Simulation summary

formula & symmetry & case & method & remark & density of states within about 0.4 eV of the Fermi level [states/eV per atom] \\
\hline
RbC8 & Fddd & at 4 GPa & DFT (LDA) & doubtful & 0.177 \\
HfW3Mo2N6 & C2/m, No. 12 & - & DFT (LDA) & - & 0.358 \\
HfZr5N6 & P2/m, No. 10 & (001) in-plane biaxial strain of +2.4% & DFT (r2SCAN) & - & 0.313 \\
HfZr2Ti3N6 & Cm, No. 8 & (001) in-plane biaxial strain of +3% & SCAN & - & 0.399 \\